First-principles data

PET-OMat-S (machine-learned potential) gives tin incorporated on the selenium sublattice in 1T-VSe2 (P-3m1, #164) (1 in 18) (remark: doubtful: it includes the strain energy of another functional's geometry) a substitution energy of 1.25 eV.

r2SCAN meta-GGA gives SrLa2Cu6 (P6/mmm) a volume of 21.0 Å³/atom.

r2SCAN meta-GGA gives a (100)-oriented surface of Nb2S (P4/nmm, #129) (8.3 Å film) a work function of 4.12 eV.

Stillinger-Weber (force field) gives CdZn4S2Se3 (Imm2, #44) a bulk modulus of 72 GPa.

r2SCAN meta-GGA predicts that InAl2B (C2/m, #12) has a bulk modulus of 65 GPa.

DFT (PBEsol) gives IrPd2Ge4 (P-1, #2) a volume of 16.2 Å³/atom.

r2SCAN meta-GGA predicts that Cu substituting for Co in MnCo2Al (Fm-3m) (6.25% Cu) has a density of states within about 0.4 eV of the Fermi level of 0.582 states/eV per atom, a spin polarisation near the Fermi level of 27.59 %, a net spin moment of the cell of 34.58 μB and a largest spin moment on one atom of 3.033 μB.

r2SCAN meta-GGA gives Sc substituting for Sr (site 2 of 2) in NaSr2TlCl6 (R3) (1 in 8) a net spin moment of the cell of 1 μB and a largest spin moment on one atom of 0.721 μB.